First-principles data

- tetraphosphorus nonaoxide [#167]: r²SCAN+rVV10 computed electronic band gap 5.85 eV
- Nb6AuIn [#200]: DFT (r2SCAN) mean atomic volume 18.2 Å^3/atom
- RuCuZn2 [#225]: DFT (r2SCAN) net magnetization 0.00 μB per atom
- La3InTe6 [#36], (221) slab: DFT (r2SCAN) surface energy 0.38 J/m2